Calculated properties

Compound  Symmetry  Case  Functional  Remark  Result
intermetallic Ni2AuIn2  P3m1  -  PBEsol  -  average DOS within approximately ±0.2 eV of the Fermi level 0.521 states/eV per atom; VRH shear modulus G 43.60 GPa; aggregate Young's modulus Y (VRH) 117.5 GPa; elastic constant C11 186.0 GPa; elastic constant C12 113.1 GPa; elastic constant C13 73.94 GPa
intermetallic CoPd2Ni3  Amm2  (010) face, film 7.5 angstroms in thickness  PBE  -  average DOS within approximately ±0.2 eV of the Fermi level 1.504 states/eV per atom; degree of spin polarisation around EF -81.89 %; maximum atom-resolved spin moment 2.050 Bohr magnetons
intermetallic Li2AgPb  F-43m  (110) face, film 9.4 angstroms in thickness  LDA  -  average DOS within approximately ±0.2 eV of the Fermi level 0.389 states/eV per atom
W6Mo  R-3  (11-20) surface, 6.0 Å film  PBE  -  average DOS within approximately ±0.2 eV of the Fermi level 1.059 states/eV per atom
intermetallic TiNbRu2  Fm-3m  (110) face, film 8.7 angstroms in thickness  LDA  doubtful  average DOS within approximately ±0.2 eV of the Fermi level 0.715 states/eV per atom
intermetallic Pt2Al3  P-3m1  (0001) face, film 15.7 angstroms in thickness  optB86b-vdW  -  average DOS within approximately ±0.2 eV of the Fermi level 0.178 states/eV per atom
In2PAs  R-3m  -  PBEsol  -  average DOS within approximately ±0.2 eV of the Fermi level 0.506 states/eV per atom; mean magnitude of the group velocity on the Fermi surface 7.474 10⁵ m/s
CoNiSnSi (cobalt nickel tin silicide)  P4mm  -  LDA  doubtful  average DOS within approximately ±0.2 eV of the Fermi level 0.531 states/eV per atom
intermetallic NiAg  -  (110)-oriented film, ≈8 Å thick, Ag → Au substitution at the outermost Ag sites  WC  -  average DOS within approximately ±0.2 eV of the Fermi level 1.412 states/eV per atom; degree of spin polarisation around EF -70.35 %; maximum atom-resolved spin moment 0.467 Bohr magnetons
GaTaTe4 (gallium tantalum telluride)  P2/m  ultrathin sheet, number of layers: 1  r2SCAN  -  average DOS within approximately ±0.2 eV of the Fermi level 0.372 states/eV per atom
intermetallic Mg3Cu5  Amm2  (010) face, film 6.0 angstroms in thickness  LDA  doubtful: the k-mesh, or the interpolation on it, may be too coarse  average DOS within approximately ±0.2 eV of the Fermi level 0.414 states/eV per atom
Nb4C2PS  P-6m2  -  PBE  -  average DOS within approximately ±0.2 eV of the Fermi level 0.426 states/eV per atom; VRH shear modulus G 113.5 GPa; aggregate Young's modulus Y (VRH) 288.0 GPa; elastic constant C11 333.6 GPa; elastic constant C12 100.9 GPa; elastic constant C13 167.2 GPa
orthorhombic PtSi  Pnma  -  PBEsol  -  average DOS within approximately ±0.2 eV of the Fermi level 0.235 states/eV per atom
rammelsbergite (NiAs2)  Pnnm  (010) surface, 11.5 Å film  PBEsol  -  average DOS within approximately ±0.2 eV of the Fermi level 0.486 states/eV per atom
intermetallic LuIn3  Pm-3m  (111) face, film 10.3 angstroms in thickness  LDA  doubtful  average DOS within approximately ±0.2 eV of the Fermi level 0.483 states/eV per atom
intermetallic Y2Pd2Pb  P4/mbm  (100) face, film 11.6 angstroms in thickness  rev-vdW-DF2  doubtful  average DOS within approximately ±0.2 eV of the Fermi level 0.546 states/eV per atom
β-LiAl  Fd-3m  (110) surface, 8.9 Å film  LDA  -  average DOS within approximately ±0.2 eV of the Fermi level 0.308 states/eV per atom
intermetallic Mg5Au  R32  (10-10) face, film 4.6 angstroms in thickness  PBE  -  average DOS within approximately ±0.2 eV of the Fermi level 0.542 states/eV per atom
intermetallic IrInBi  F-43m  -  PW91  -  average DOS within approximately ±0.2 eV of the Fermi level 0.454 states/eV per atom; mean magnitude of the group velocity on the Fermi surface 6.957 10⁵ m/s
GeAlAsSe  P4/mmm  (110) face, film 8.2 angstroms in thickness  optB88-vdW  -  average DOS within approximately ±0.2 eV of the Fermi level 0.259 states/eV per atom
intermetallic MnCo3  P4/mmm  (110) face, film 5.9 angstroms in thickness  WC  -  average DOS within approximately ±0.2 eV of the Fermi level 1.193 states/eV per atom; degree of spin polarisation around EF -35.00 %; maximum atom-resolved spin moment 3.381 Bohr magnetons
ZrTiNbN3 (zirconium titanium niobium nitride)  Imm2  -  PBEsol  -  average DOS within approximately ±0.2 eV of the Fermi level 0.392 states/eV per atom
Ti2PBr  P-6m2  (11-20) face, film 10.1 angstroms in thickness  PBE  -  average DOS within approximately ±0.2 eV of the Fermi level 0.857 states/eV per atom
B1 lanthanum monotelluride  -  (001) face, film 19.5 angstroms in thickness  PBE  -  average DOS within approximately ±0.2 eV of the Fermi level 0.766 states/eV per atom